First-principles data

compound & symmetry & system & functional & result \\
\hline
MnFeSe$_{2}$ & No. 115 & - & PBEsol+DMFT & max. long-lived d moment (PM state) 2.304 μ_B; largest unscreened (instantaneous) d-shell local moment 2.885 μ_B \\
PdIr3Ge2 & P-6m2 & - & PBEsol+DMFT & max. long-lived d moment (PM state) 0.018 μ_B; largest unscreened (instantaneous) d-shell local moment 0.788 μ_B; m*/m$_{band}$ 1.003 \\
CrFe$_{2}$Ni$_{5}$ & No. 139 & biaxially strained by -2% in the (001) plane & PBEsol+DMFT & max. long-lived d moment (PM state) 1.869 μ_B; largest unscreened (instantaneous) d-shell local moment 2.406 μ_B \\
Mn$_{2}$CoS$_{2}$O$_{4}$ & No. 8 & under uniaxial strain of -0.8% in the [010] direction & PBEsol+DMFT & max. long-lived d moment (PM state) 3.032 μ_B; largest unscreened (instantaneous) d-shell local moment 3.247 μ_B \\
Mg2Ni2Al & Immm & - & PBEsol+DMFT & max. long-lived d moment (PM state) 0.017 μ_B; largest unscreened (instantaneous) d-shell local moment 0.894 μ_B; m*/m$_{band}$ 1.123 \\
copper(II) oxide (CuO) & No. 131 & - & PBEsol+DMFT & max. long-lived d moment (PM state) 0.831 μ_B; largest unscreened (instantaneous) d-shell local moment 0.937 μ_B \\
TaNb$_{2}$MoCo$_{8}$ & No. 156 & - & PBEsol+DMFT & max. long-lived d moment (PM state) 0.337 μ_B; largest unscreened (instantaneous) d-shell local moment 1.796 μ_B; m*/m$_{band}$ 1.412 \\
Gd$_{2}$CoAl$_{4}$Si$_{2}$ & No. 139 & - & PBEsol+DMFT & max. long-lived d moment (PM state) 0.042 μ_B; largest unscreened (instantaneous) d-shell local moment 1.291 μ_B; m*/m$_{band}$ 1.048 \\